{"compound": "gallium aluminum phosphide (Ga₄AlP₅)", "space_group": "I4̄m2", "system": "(100) facet, slab thickness = 7.7 Å", "method": "DFT-PBEsol", "γ_surf [J m⁻²]": 0.89}
{"compound": "SC16 AlAs", "system": "(001) facet, slab thickness = 10.4 Å", "method": "DFT (LDA)", "remark": "doubtful: it includes the strain energy of another functional's geometry", "γ_surf [J m⁻²]": 0.68}
{"compound": "alpha-PbF₂", "space_group": "Pnma", "system": "(010) facet, slab thickness = 7.7 Å", "method": "DFT-PBEsol", "γ_surf [J m⁻²]": 0.25}
{"compound": "Pd", "space_group": "Fm3̄m", "system": "(001) facet, slab thickness = 5.9 Å", "method": "DFT-PBE", "γ_surf [J m⁻²]": 1.57, "lab value": "Pd (fcc, Fm-3m): mean surface energy 2.1 J/m²"}
{"compound": "Y₂C electride", "system": "(112̄0) facet, slab thickness = 10.7 Å", "method": "r2SCAN+rVV10", "remark": "doubtful: it includes the strain energy of another functional's geometry", "γ_surf [J m⁻²]": 1.52}
{"compound": "Sb₄Se₃Te₃", "space_group": "C2/m", "system": "(010) facet, slab thickness = 6.2 Å", "method": "DFT-r2SCAN", "remark": "doubtful: it includes the strain energy of another functional's geometry", "γ_surf [J m⁻²]": 0.43}
{"compound": "Sc3RuC4", "space_group": "Immm", "system": "(100) surface, 4.9 Å film", "method": "DFT (LDA)", "remark": "doubtful: it includes the strain energy of another functional's geometry", "γ_surf [J m⁻²]": 2.74}
{"compound": "manganese rhenium germanide (MnReGe₂)", "space_group": "P2₁", "system": "(001) facet, slab thickness = 9.6 Å", "method": "DFT-r2SCAN", "remark": "doubtful: it includes the strain energy of another functional's geometry", "γ_surf [J m⁻²]": 2.06}
{"compound": "Ru5Rh2", "space_group": "C2/m", "system": "(100) surface, 13.2 Å film", "method": "PET-OMat-S (machine-learned potential)", "γ_surf [J m⁻²]": 2.60}
{"compound": "TlSe-type InTlTe₂", "space_group": "I4/mcm", "system": "(101) facet, slab thickness = 8.1 Å", "method": "optB88-vdW", "remark": "doubtful: it includes the strain energy of another functional's geometry", "γ_surf [J m⁻²]": 0.06}
{"compound": "NaPb3", "space_group": "Pm-3m", "system": "(111) surface, 11.2 Å film", "method": "DFT-PBEsol", "γ_surf [J m⁻²]": 0.40}
{"compound": "hafnium zirconium titanium nitride (Hf₃Zr₂TiN₆)", "space_group": "C2/m", "system": "(100) facet, slab thickness = 4.7 Å", "method": "DFT-r2SCAN", "remark": "doubtful: it includes the strain energy of another functional's geometry", "γ_surf [J m⁻²]": 2.97}
{"compound": "TiGeSi", "space_group": "Fdd2", "system": "(100) facet, slab thickness = 4.9 Å", "method": "DFT-r2SCAN", "remark": "doubtful: it includes the strain energy of another functional's geometry", "γ_surf [J m⁻²]": 1.17}
{"compound": "scheelite-type AgO₄I", "system": "(001) facet, slab thickness = 11.7 Å", "method": "DFT-r2SCAN", "γ_surf [J m⁻²]": 0.28}
{"compound": "Ca-Pt-Ga compound CaPtGa", "space_group": "Pnma", "system": "(010) facet, slab thickness = 4.4 Å", "method": "r2SCAN+rVV10+SOC", "remark": "doubtful: it includes the strain energy of another functional's geometry", "γ_surf [J m⁻²]": 1.11}
{"compound": "wurtzite MgO", "space_group": "P63mc", "system": "(10-10) surface, 8.6 Å film", "method": "DFT-PBEsol", "γ_surf [J m⁻²]": 1.38, "lab value": "MgO (phase not stated): surface energy 1.2 J/m² (single crystal, 77 K, approximate mean effective surface energy to initiate cleavage, pre-cracked and tested at -196 C, double-cantilever beam cleavage)"}
{"compound": "Sn₂Ge₂SeTe₃", "space_group": "Cm", "system": "(010) facet, slab thickness = 4.3 Å", "method": "DFT-PBE", "γ_surf [J m⁻²]": 0.15}
{"compound": "Hf-Pt-Bi compound HfPtBi", "space_group": "I4mm", "system": "(110) facet, slab thickness = 4.8 Å", "method": "SevenNet-0 (machine-learned potential)", "γ_surf [J m⁻²]": 0.76}
{"compound": "titanium cobalt germanide (TiCo₆Ge₆)", "space_group": "P6/mmm", "system": "(101̄1) facet, slab thickness = 3.8 Å", "method": "DFT-PBE", "γ_surf [J m⁻²]": 1.42}
{"compound": "MoSi2-type Au₂Al", "system": "(001) facet, slab thickness = 17.4 Å", "method": "PET-OMAD-S (machine-learned potential)", "γ_surf [J m⁻²]": 1.44}
{"compound": "Hf-Mo compound HfMo", "space_group": "Cmmm", "system": "(010) facet, slab thickness = 12.3 Å", "method": "optB86b-vdW", "remark": "doubtful: it includes the strain energy of another functional's geometry", "γ_surf [J m⁻²]": 1.92}
{"compound": "WC-type NbN", "space_group": "P-6m2", "system": "(11-20) surface, 8.8 Å film", "method": "PET-MAD-S 1.6 (machine-learned potential)", "γ_surf [J m⁻²]": 3.30}
{"compound": "gallium aluminum antimonide (GaAlSb₂)", "space_group": "Cm", "system": "(010) facet, slab thickness = 11.0 Å", "method": "WC", "remark": "doubtful: it includes the strain energy of another functional's geometry", "γ_surf [J m⁻²]": 0.48}
{"compound": "VAl", "space_group": "P4/mmm", "system": "(110) surface, 15.1 Å film", "method": "DFT-PBEsol", "remark": "doubtful: it includes the strain energy of another functional's geometry", "γ_surf [J m⁻²]": 2.00}
{"compound": "Ti3Ta2NbC6", "space_group": "C2/m", "system": "(100) surface, 4.7 Å film", "method": "DFT-PBEsol", "remark": "doubtful: it includes the strain energy of another functional's geometry", "γ_surf [J m⁻²]": 3.93}
{"compound": "Ag-Cd compound Ag₂Cd", "space_group": "Immm", "system": "(001) facet, slab thickness = 9.0 Å", "method": "optB88-vdW", "γ_surf [J m⁻²]": 1.16}
{"compound": "cubic GeTe", "space_group": "Fm3̄m", "system": "(100) facet, slab thickness = 12.0 Å", "method": "DFT-PBE", "remark": "doubtful: it includes the strain energy of another functional's geometry", "γ_surf [J m⁻²]": 0.09}
{"compound": "orthorhombic tridymite (SiO2)", "space_group": "C2221", "system": "(110) surface, 4.4 Å film", "method": "DFT-r2SCAN", "γ_surf [J m⁻²]": 0.65, "lab value": "SiO2 (amorphous): mean surface energy 0.259 J/m² (296 K, surface enthalpy, dried precipitated silica gel, heat of solution calorimetry)"}
{"compound": "magnesium tantalum niobium oxide (MgTaNbO₆)", "space_group": "P4̄2₁m", "system": "(101) facet, slab thickness = 8.4 Å", "method": "SevenNet-l3i5 (machine-learned potential)", "γ_surf [J m⁻²]": 0.98}
{"compound": "ruthenium germanide (RuGe)", "space_group": "Pm3̄m", "system": "(110) facet, slab thickness = 17.0 Å", "method": "PET-OMAD-S (machine-learned potential)", "γ_surf [J m⁻²]": 1.33}
{"compound": "SiC", "space_group": "R3̄m", "system": "(112̄0) facet, slab thickness = 6.1 Å", "method": "non-SCC DFTB (tight binding)", "γ_surf [J m⁻²]": 2.33, "lab value": "SiC (hexagonal, P63mc): mean surface energy 3 J/m²"}
{"compound": "Zr2Ti2NbN5", "space_group": "C2/m", "system": "(100) surface, 13.6 Å film", "method": "DFT-PBE", "γ_surf [J m⁻²]": 2.50}